| Crystal | Symmetry | Functional | Result |
|---|---|---|---|
| Y5Pt2Ge5 | C2/m | r2SCAN meta-GGA | bare conduction-electron plasma energy E$_{p}$ 2.63 eV; smallest principal value of unscreened ħω_p 1.67 eV; lowest bulk plasmon energy 14.75 eV; solar absorptivity of the opaque material 47 %; fraction of daylight transmitted by a 10-nm-thick film 32 %; width of the hyperbolic region 0.00 eV |
| Sr$_{2}$CuCrO$_{3}$S | P4/nmm | r2SCAN meta-GGA | S 3p orbital occupancy per atom 5.1; mean energy of the filled sulfur 3p states measured from the valence band edge -4.01 eV |
| ZnVP$_{2}$O$_{7}$ | P$\bar{1}$ | r²SCAN+U | absolute difference between majority- and minority-spin VBM energies 3.15 eV; spin splitting between the conduction band edges 0.10 eV |
| AgCuHg$_{2}$F$_{8}$ | P$\bar{1}$ | HSE06 hybrid DFT | magnitude of the largest Cu magnetic moment within atomic spheres 0.80 μB; magnitude of the largest Ag magnetic moment within atomic spheres 0.62 μB |